HSE06 gives Ge1 Hf1 S1(100) [P4/nmm, No. 129] (3.6 Å thick film) a density of states within about 0.2 eV of the Fermi energy of 0.425 states/eV per atom.

HSE06+D3(BJ) gives a two-dimensional (2D) nanosheet of F2 O2 U1 [R-3m, No. 166] (N = 2 layers) (remark: doubtful) a conduction-band effective mass of 5.16 m₀.

HSE12s predicts that Al1 Cu4 Zr1 [F-43m, No. 216] has a density of states within about 0.4 eV of the Fermi energy of 0.483 states/eV per atom.

SG4 gives the point defect Cu_Ir in Ir4 Ni1 [C2/m, No. 12] (sublattice concentration 1/24) a density of states within about 0.4 eV of the Fermi energy of 1.153 states/eV per atom.

r2SCAN gives Sn substituting for Ir in NbIr [P4/mmm] (1 in 16) a unit-cell parameter a of 2.859 angstrom, a unit-cell parameter c of 3.920 angstrom, an average of the 12 shortest interatomic distances from the doping site of 2.910 angstrom and a relative change in volume per atom of 1.169 %.

PBEsol gives a (100)-oriented film of Au1 Y1 (~11 Å thick, outermost Au replaced by Pd) a density of states within about 0.2 eV of the Fermi energy of 0.657 states/eV per atom.

HSE06 gives Au2 Sn2 Sr3 [C2/m, No. 12] a density of states within about 0.4 eV of the Fermi energy of 0.378 states/eV per atom.

r2SCAN gives a neutral Co vacancy in CdCoC2O6 [R-3] (40-atom cell, from the pure elements) (remark: doubtful) a defect formation energy of 3.80 eV.

PBEsol predicts that Ga4 La1 Ni1 Rh2(10-10) [R-3m, No. 166] (3.6 Å thick film) has a vacuum work function of 3.89 eV.

r2SCAN+rVV10 predicts that Hf1 S3 Se3 Zr2 [R3, No. 146] has a calculated energy gap of 0.93 eV.

PET-MAD-S 1.6 (machine-learned potential) gives Ag8 In2 Sn1(100) [C2/m, No. 12] (14.3 Å thick film) a surface formation energy of 0.88 J/m2.

vdW-DF2 gives the point defect Br_Se (site 2 of 5) in Al1 Ga7 Se5 Te3 [P3m1, No. 156] (sublattice concentration 1/15) (remark: doubtful: it includes the strain energy of another functional's geometry) a substitution energy E_sub of 1.17 eV.

PBEsol predicts that As2 Ba4 Cd1 Sb2 Zn1 [Cm, No. 8] has a crystal density of 5.620 g/cm3, a mean nearest-neighbour (NN) spacing of 2.938 angstrom, a unit-cell parameter a of 17.17 angstrom, a b-axis lattice constant of 4.633 angstrom, a unit-cell parameter c of 8.326 angstrom and an interaxial angle β in the conventional cell of 91.86 deg.

HISS predicts that Nb5 V1 W4(101) [P4/mmm, No. 123] (12.5 Å thick film) has a vacuum work function of 3.78 eV.

PBEsol gives FeRh2Al8 [Immm] (remark: not the ground state; without LO-TO splitting) a top zone-centre optical mode of 394 cm⁻¹.

r2SCAN+SOC predicts that Ag1 Rh2 Sr6 [P-31m, No. 162] (remark: doubtful: it includes the strain energy of another functional's geometry) has an E_form of -0.16 eV per atom.